DFT results

Crystal	Space group	Case	Method	Result
Mg2Au3Ag4	C2/m, monoclinic	-	HSE	density of states within about 0.2 eV of the Fermi level 0.208 states/eV per atom
WC-type MoN	P-6m2	La substituting for Mo, 5.56% La	r²SCAN	density of states within about 0.4 eV of the Fermi level 0.475 states/eV per atom
YPt2Sn	-	(10-10) thin film, approximately 12 Å thick	HSE	work function 3.76 eV
SnPt2S2Se4	C2/m, monoclinic	Cl on the Se site (next to 3 Pt), substitution level 1/12	r2SCAN+rVV10	lattice constant a 12.91 Å; lattice constant b 3.715 Å; lattice constant c 8.464 Å; mean distance from the doped site to its 3 nearest neighbours 2.576 Å; change in volume per atom -0.366 %
K3H2F(100) slab	Immm, orthorhombic	7.7 Å thick film	LDA	ionization potential 3.30 eV
Te4AsP3S2	Cm, monoclinic	-	HSE06+D3(BJ)	formation energy 0.05 eV/atom
AuBi2Te	R-3m, rhombohedral	-	r²SCAN	calculated band gap 0.00 eV
PtPdAgAl	P4mm, tetragonal	Cd on the Al site, substitution level 1/8	GGA-PBEsol	density of states within about 0.4 eV of the Fermi level 0.264 states/eV per atom